{"compound": "molybdenum adatom on zinc (0001)", "method": "r2SCAN+rVV10", "remark": "functionals disagree on its spin", "adatom–Zn bond length (shortest) at the lowest-barrier diffusion transition state [angstrom]": 2.57, "z_TS − z_top(clean) for the lowest-barrier hop [angstrom]": 1.99, "atoms-in-molecules (AIM) charge at the saddle point of the minimum-barrier hop [e]": 0.21, "Hirshfeld spin moment (absolute value) of the diffusing adatom at the top of the lowest hopping barrier [μ_B]": 4.41}